First-principles data

- ordered Ga0.5Al0.5As0.5Sb0.5 (No. 160), neutral Ga_Al defect, 28 atoms per supercell: HSE06@PBE calculated widest DOS gap near the Fermi level E_F 0.640 eV, calculated gap between the highest occupied and lowest unoccupied levels 0.640 eV
- ordered MoS0.5Te1.5 (No. 156), neutral V_S defect, 24-atom simulation cell, with respect to the elemental phases: LDA (remark: doubtful: it includes the strain energy of another functional's geometry) E_f 3.9 eV
- elemental silicon: r²SCAN K_0 96 GPa; vs measured: bulk modulus 98 GPa (isothermal)
- 15R-ZnS (R3m), (11-20) surface, 7.7 Å film: LDA (remark: doubtful: it includes the strain energy of another functional's geometry) γ_surf 0.6 J/m^2
- Co2NiSi6 (Immm), (001) surface, 11.2 Å film: LDA γ_surf 2.0 J/m^2
- Zn2NCl (No. 160), 2D sheet, 3 layers thick: PBEsol+D3(BJ) (remark: doubtful: the k-mesh, or the interpolation on it, may be too coarse) E_vac − E_F 3.7 eV
- InAl2P3 (Imm2): HSE06@PBE calculated band-gap energy 2.2 eV
- TiWNi4 (No. 12), (100) face, slab thickness = 11.6 Å: revPBE density of states N(E) averaged over approximately E_F ± 0.2 eV 0.914 states/eV per atom